First-principles data

| Compound | Space group | Case | Method | Electronic DOS in a window of about ±0.4 eV centered on the Fermi energy [states/eV per atom] |
|---|---|---|---|---|
| AuRh3Y4 | P4/mmm, tetragonal | neutral Au vacancy, 32 atoms per supercell | vdW-DF2 | 0.608 |